DFT results

[HSE06] CsAg2BiCl6 (cesium silver bismuth chloride) (R3): calculated band-gap energy = 3.83 eV
[HSE06] CaNi2Fe(PO4)3 (Imma): calculated band-gap energy = 3.42 eV